Calculated properties

Crystal & Space group & System & Functional & Remark & Result \\
\hline
PbTi$_{3}$O$_{7}$ & P2$_{1}$/m & substitutional vanadium impurity at the Ti site (site 3 of 3), 1 in 12 & PBEsol & - & net spin moment of the cell 1 μB \\
D019 MoIr$_{3}$ & - & $\mathrm{Mn_{Mo}}$ center, 1 in 6 & PET-OMat-S (machine-learned potential) & - & substitution energy 0.6 eV \\
(11$\bar{2}$0) PdNiF$_{2}$ surface & R$\bar{3}$m & 8.6 Å film & PBEsol & - & surface energy 0.6 J/m² \\
Zr$_{2}$CoNi$_{9}$ & P4/mmm & neutral $\mathrm{V_{Co}}$ center, 48-atom cell & r2SCAN & - & density of states within about 0.4 eV of the Fermi level 0.585 states/eV per atom; spin polarisation near the Fermi level -64.31 %; net spin moment of the cell 15.73 μB; largest spin moment on one atom 2.249 μB \\
SrPt3Ga4 & P4/mmm & - & PET-OMat-S (machine-learned potential) & - & bulk modulus 92 GPa \\
(100) TiTaMn surface & I4mm & 10.6 Å film & r2SCAN & - & mean distance to the nearest neighbour 2.584 Å; distance between the film's outermost nuclei 9.578 Å; shortest distance between two atoms 2.485 Å \\
Lu2CAt2 & P-3m1 & sheet, 3 layers & HSE06+D3 & - & cleavage energy 0.2 J/m² \\
ordered In$_{0.125}$Al$_{0.875}$P$_{0.125}$As$_{0.875}$ & Cm & neutral $\mathrm{P_{As}}$ center (site 4 of 5), 32-atom cell, from the pure elements & HSE06 & doubtful: it includes the strain energy of another functional's geometry & defect formation energy -0.1 eV \\
K4Ru2OCl10 & I4/mmm & Se substituting for Cl (1-fold site), 1 in 20 & r2SCAN & - & net spin moment of the cell 1 μB; largest spin moment on one atom 0.890 μB \\
YCu$_{6}$Ga$_{6}$ & C2/m & - & vdW-DF-cx & - & density of states within about 0.4 eV of the Fermi level 0.263 states/eV per atom \\
(11$\bar{2}$0) BaPdAs surface & P$\bar{6}$m2 & 10.8 Å film & HSE06 & - & calculated band gap 0.0 eV \\
(100) CaTi$_{2}$N$_{3}$ surface & Immm & 9.9 Å film & r2SCAN & - & density of states within about 0.2 eV of the Fermi level 0.408 states/eV per atom \\
Pd$_{3}$TeSe$_{3}$ & Cm & - & PBEsol & - & density of states within about 0.4 eV of the Fermi level 0.489 states/eV per atom; shear modulus (Hill average) 25.10 GPa; Young's modulus (Hill average) 68.58 GPa; energy of mixing from Pd3Te4 and Pd3Se4 in the C2/m structure 11.15 meV/atom; Poisson's ratio (Hill average) 0.366; longitudinal speed of sound in a polycrystal 3.824 km/s \\
In$_{4}$NPAs$_{2}$ & Pmm2 & $\mathrm{Sn_{In}}$ center (next to 1 N), 1 in 16 & r2SCAN+D3(BJ)-ATM & - & substitution energy 0.6 eV \\
(110) IrNi$_{3}$CuAl$_{5}$ surface & P4mm & 8.2 Å film & r2SCAN+rVV10 & - & surface energy 1.9 J/m² \\
BaSc4Al5 & P4/mmm & (110) surface, 9.8 Å film & PBEsol & - & work function 3.1 eV \\
ordered CuGa$_{0.5}$Al$_{0.5}$S$_{2}$ & I$\bar{4}$2m & $\mathrm{Zn_{Cu}}$ center, 6.25% Zn & optB88-vdW & - & calculated widest gap near the Fermi level 0.781 eV; calculated gap between filled and empty levels 0.000 eV \\
Sn$_{2}$Si$_{9}$C & P3m1 & - & r2SCAN & - & lattice constant a 3.841 Å; lattice constant c 19.23 Å \\
ordered Sn$_{0.75}$Si$_{0.25}$O$_{2}$ & P3 & - & PBEsol & doubtful: the cell and its end members may not have kept one structure & energy of mixing from SiO2 and SnO2 in the P6322 structure 8.702 meV/atom \\
(110) NbW$_{2}$Mo surface & F$\bar{4}$3m & 9.0 Å film & r2SCAN & - & mean distance to the nearest neighbour 2.683 Å; distance between the film's outermost nuclei 6.797 Å; shortest distance between two atoms 2.645 Å \\
Al2O3 & Pm & neutral O vacancy (site 1 of 9), 30-atom cell, Al-rich & r2SCAN & - & defect formation energy 1.5 eV \\
RhIn$_{2}$ & Fm$\bar{3}$m & - & LDA & - & volume 20 Å³ per atom \\
BaSr2CrF8 & P-1 & (110) surface, 7.1 Å film & r2SCAN+rVV10 & - & largest spin moment on one atom 3.263 μB \\
Ta$_{5}$Mo$_{4}$Fe & P4/mmm & neutral $\mathrm{V_{Fe}}$ center, 40-atom cell & r2SCAN & doubtful & net spin moment of the cell 1.59 μB \\